ωB97M-V/SMD//B3LYP-D4 with no outer waters predicts that aqueous [Cu(C2H6O2)(H2O)2]⁺ (distorted T-shaped, singlet, ligand bound by 1 alcohol OH, protonated at alcohol O and coordinated alcohol O; ligand, in any protonation state: ethylene glycol) has an energy of the highest occupied molecular orbital of -8.880 eV, a lowest unoccupied MO energy (orbital may be spatially diffuse) of 0.485 eV, a continuum solvation energy of -264.8 kJ/mol and a dipole moment μ about the centre of mass of 5.90 D.

DD-r²SCAN predicts that the complex formed by gallium-site cadmium and the phosphorus vacancy in 3C-gallium phosphide (lowest-energy structure taken separately for each charge) (remark: not checked against measurements) has a defect relaxation volume for q = 0 of -9.6 Å3, a rate of change of formation energy with (001) in-plane biaxial tensile strain at charge 0 of 62 meV/%, a minimum ∂E_form/∂ε over orientations, uniaxial tension along [110] with lateral relaxation, charge state 0 of 8 meV/% and a dE_f/dε for uniaxial stress ∥ [110] (ε > 0 in tension, q = 0, max. over orientations) of 52 meV/%.

PBEsol on HSE06 geometries predicts that hydrogen at an interstitial site in zinc-blende indium phosphide (charge 0, spin 1/2, about C3v symmetry, nucleus: In with 4 P at 2.55 to 2.56 Å, 4.23 Å from the atom with the most spin, mean of 3 alike) (remark: this charge is never the stable one; the isotropic part lacks core polarization) has an indium-115 isotropic HFC constant of 174 MHz and an anisotropic ¹¹⁵In hyperfine interaction constant b (A∥ = a + 2b) of 6.14 MHz.

PBEsol on HSE06 geometries gives N on O's site next to Ti on In's site in bixbyite In2O3 [Ia-3] (charge +1, spin 1/2, on the In site with 6 O at a mean 2.19 Å, about C1 symmetry, nucleus: In with 6 O at 2.11 to 2.27 Å, 4.18 Å from the atom with the most spin) (remark: this charge is never the stable one; the isotropic part lacks core polarization) an indium-115 isotropic HFC constant of -14.2 MHz and an anisotropic ¹¹⁵In hyperfine interaction constant b (A∥ = a + 2b) of 1.30 MHz.

r²SCAN+rVV10//rev-vdW-DF2 gives the reaction H2* → 2 H* on Ru(10-15) precovered with 1.2 cymene per nm² (1.69 nm² cell, cymene: p-cymene) (remark: the same calculation in rev-vdW-DF2 missed its lab check on clean surfaces' barriers; the clean surface's value is doubtful; the clean surface's cell may differ in width; the top lies below the separated reactants or products) a TS energy shift, covered minus clean surface, gas-referenced of -0.34 eV.

RPBE//r²SCAN+rVV10 predicts that the reaction 1/2 H2(g) → H(surface) on initially bare wurtzite ZnO(10-10), after adsorbing 6.0 H per nm² (1.34 nm² cell) (remark: not checked against measurements) has a mean energy of reaction for building up this coverage from zero of -0.24 eV.

r²SCAN+rVV10 + transition-state theory with a kT/h prefactor predicts that an O vacancy near the interface of SiO2 on the polar faces of 4H-SiC (model 3) (0.6 Å into the amorphous SiO2 from interface 2, the C face, (000-1), of 4H-SiC against SiO2, total charge 0, reaction: Si-C + HF → Si-F + H-C) (remark: one path at one site in one model; may include a change elsewhere in the stack; not checked against measurements) has a log10 of the forward rate constant (s⁻¹) from the ZPE-corrected barrier at 125 °C of -16.8, a log10 of the forward rate constant (s⁻¹) from the ZPE-corrected barrier at 400 °C of -4.4, a log10 of the backward rate constant in s⁻¹, including ZPE correction, at 125 °C of -27.0 and a log10 of the backward rate constant in s⁻¹, including ZPE correction, at 400 °C of -10.5.

r²SCAN+rVV10 gives the etch step CF4(g) → CF3 (on 1 Al and 1 O) + F (on 1 Al) (CF4 breaking its C-F bond) on Al2O3 (amorphous, clean surface) (1.11 nm² supercell) (remark: one patch of a glass that a learned potential made; charges from the smooth valence density) a Bader charge on the reacting O in the TS of -1.45 e, a Bader charge on the reacting Al in the TS of 2.49 e, a Bader charge on the reacting C in the TS of 2.42 e and a Bader charge on the reacting F in the TS of -0.72 e.

binary-encounter-Bethe (BEB) theory on G0W0 levels//ωB97X-D3(BJ) predicts that gaseous RuF2Cl (name: chlorodifluororuthenium) (remark: not checked against measurements) has an electron-impact total ionization cross section (TICS) at 12 eV of 0.160 Å², an electron-impact total ionization cross section (TICS) at 15 eV of 1.06 Å², an electron-impact total ionization cross section (TICS) at 20 eV of 3.30 Å², an electron-impact total ionization cross section (TICS) at 30 eV of 6.61 Å², an electron-impact total ionization cross section (TICS) at 50 eV of 9.60 Å² and an electron-impact total ionization cross section (TICS) at 70 eV of 10.6 Å².

LAK ΔSCF on r²SCAN geometries predicts that a Zn atom (neighbours O at 1.85, 1.86, 2.06 and 2.41 Å; nearest metal In at 2.87 Å; 2.63 Å from the defect) at an O vacancy (charge +2; the missing O was bonded to 2 In and 2 Zn; nearest metals Zn at 2.2 Å, In at 2.5 Å, Zn at 2.6 Å, In at 2.7 Å and Zn at 3.6 Å) in a-In–Ga–Zn–O with cation ratio In:Ga:Zn = 3:1:1 (remark: not checked against measurements; a learned potential made the glass; without the cell's charged background, about 0.2 eV higher per unit of positive charge) has a Zn 2p chemical shift in binding energy, referenced to the average of all Zn sites in the defect-free film of 0.89 eV.

r2SCAN gives an ordered alloy with Zn on 1 of 16 Ge sites in Ge [Fd-3m] (neutral Ge15Zn cell of symmetry F-43m, in shear on (111) along [11-2], other stresses relaxed) a deformation energy (1.4% strain in shear) of 0.5 meV/atom, a deformation energy (3.5% strain in shear) of 2.7 meV/atom, a deformation energy (7% strain in shear) of 10.4 meV/atom, a deformation energy (10.5% strain in shear) of 23.1 meV/atom, a deformation energy (14% strain in shear) of 40.5 meV/atom and a deformation energy (17.5% strain in shear) of 62.2 meV/atom.

ωB97M-V//ωB97X-D3(BJ) predicts that the gas-phase dissociation Ru(acac)2(cod)⁻ → Ru(acac)2⁻ + cod (acac: acetylacetonato, cod: 1,5-cyclooctadiene) (remark: not checked against measurements) has a ΔE_diss(0 K) of 2.06 eV.

ωB97M-V//ωB97X-D3(BJ) predicts that the gas-phase oxidative addition Pt(CH2CHCH2)2 + N2H4 → Pt(CH2CHCH2)2(NH2)2 (remark: spin-contaminated) has an Eckart transmission coefficient for the highest-energy transition state at 100 °C of 1.4, an Eckart transmission coefficient for the highest-energy transition state at 200 °C of 1.2, an Eckart transmission coefficient for the highest-energy transition state at 300 °C of 1.2 and an Eckart transmission coefficient for the highest-energy transition state at 400 °C of 1.1.

r2SCAN predicts that an O atom (neighbours Ga at 1.82 Å (which has 4 O), In at 2.07 Å (5 O), In at 2.09 Å (6 O)) in amorphous indium-gallium oxide (1:1 In:Ga) (quenched structure 7, no defects) (remark: not checked against measurements; a learned potential made the glass) has an initial-state contribution to the O 1s binding energy shift from the average over O atoms in the defect-free film of -0.03 eV.

HSE06 on r²SCAN geometries gives P-4m2 InAlP2 doped with 1.4×10²¹ cm⁻³ Be (12.5% of the In sites) (ordered alloy, periodically repeated neutral dopants, lattice constants fixed at the undoped r2SCAN values, no SOC) (remark: not checked against measurements) a p/NA of 1 and a calculated undoped host band gap of 2.266 eV.

r²SCAN with a full core hole gives an O atom (neighbours Zn at 1.92 Å (which has 3 O), Zn at 1.96 Å (4 O), Zn at 2.03 Å (4 O), Zn at 2.06 Å (5 O); 2.75 Å from the defect) at an O vacancy (charge +2; the missing O was bonded to 1 In and 3 Zn; nearest metals In at 2.3 Å, Zn at 2.4 Å, Zn at 2.5 Å, Zn at 2.7 Å and Zn at 3.3 Å) in amorphous indium-zinc oxide (1:2 In:Zn) (remark: such values missed their lab check; a learned potential made the glass) a shift in the O K-edge absorption threshold with respect to the same atom without the defect of -0.17 eV and a centre-of-gravity shift of the O K-edge absorption spectrum with respect to the same atom in the defect-free cell of -0.12 eV.

rev-vdW-DF2 predicts that *Ti(CH3)Cl → *Ti(CH3) + *Cl on the Si/Ti-terminated Ti5Si3(0001) facet (remark: this method puts whole depositions too far uphill; the program warned about an electronic state) has a reaction energy E_rxn, non-interacting separate adsorbates of -0.43 eV.

r2SCAN gives a Zn atom (bonded to 4 O; 2.43 Å from the defect) at interstitial H (charge -1; as a hydroxyl; nearest metals Zn at 2.2 Å, Zn at 2.4 Å, Zn at 2.4 Å, Zn at 2.4 Å and Zn at 2.8 Å) in amorphous gallium-zinc oxide (1:5 Ga:Zn) (remark: not checked against measurements; a learned potential made the glass; it may ionize in a larger cell; metals trap two of the electrons, and in HSE06 such forms are almost never as stable as charge +1; includes a lasting rearrangement of the glass; without the cell's charged background, about 0.2 eV higher per unit of positive charge; with the core hole its sign may differ) an initial-state contribution to the Zn 1s binding energy shift from the average over Zn atoms in the defect-free film of -0.20 eV and a Zn 1s binding energy shift without final-state effects, relative to the same atom in the absence of the defect of 0.10 eV.

harmonic transition-state theory on optB88-vdW//rev-vdW-DF2 gives the surface reaction Ir(C2H5)(CO)3_ads → Ir(CO)3_ads + C2H5_ads over Ir(111) (remark: the same calculation in rev-vdW-DF2 missed its lab check on barriers) a log10 of the reverse reaction rate per site in s⁻¹ at unit coverages and 300 °C of 0.6.

DD-PBE0 on HSE06 geometries gives the complex formed by a substitutional germanium impurity and a substitutional magnesium impurity in diamond (carbon) (charge +1, spin 1/2, about Cs symmetry, nucleus: C with 4 C at 1.48 to 1.57 Å, 1.48 Å from the atom with the most spin, mean of 2 alike) a ¹³C Fermi contact term a of -11.5 MHz, an axial component b of the carbon-13 hyperfine tensor (A∥ = a + 2b) of 2.65 MHz and a Voronoi spin population of the atom of 0.010 electrons.

rev-vdW-DF2 gives the reaction AlH(CH3)2* → Al(CH3)2* + H* on Al/Rh-terminated RhAl(110) precovered with 3.0 CH2CHCH2 per nm² (1.01 nm² cell) a length of the breaking Al-H bond in the transition state of 2.92 Å, an imaginary frequency of the transition state (magnitude, rigid slab) of 363 cm^-1, a net QTAIM charge on the adsorbate in the transition state of 0.18 e and a ZPE correction to the forward barrier of -0.04 eV.

r²SCAN+rVV10 predicts that wurtzite AlN with Ca on 8.33% of the cation sites and Zr on 8.33% of the cation sites ((0001) film at -2% biaxial strain, one quasi-random Al40Ca4Zr4N48 cell, uniform polarization reversal through the layered hexagonal structure) (remark: this method missed its lab check; real films switch at far lower fields) has an Ec (intrinsic, max. path slope, forward) of 40.9 MV/cm and a backward intrinsic coercive field (maximum-slope estimate from the switching path) of 39.1 MV/cm.

PBEsol gives S diffusion along the Cu Σ5(001) twist GB (fcc) (remark: the same calculation in r2SCAN missed its lab check) a ΔE_sub of S relative to the most stable S state there of 0.00 eV, an E(S_Cu + V_Cu pair) − E(most stable S state there) of 0.32 eV and an interstitial or interstitialcy S defect energy, with the most stable S state there as zero of 0.22 eV.

PBE0-D3(BJ)//ωB97X-D3(BJ) predicts that the (MeCp)Rh(chd) + N2H4 gas-phase protolysis to Rh(NH2NH)(chd) + MeCpH (MeCpH: 1-methylcyclopentadiene, chd: 1,3-cyclohexadiene) (remark: the same calculation in ωB97M-V missed its lab check on activation energies; the saddle lies below the separated products) has an enthalpic barrier at 298 K from infinitely separated reactants along the singlet reaction path of 136.1 kJ/mol.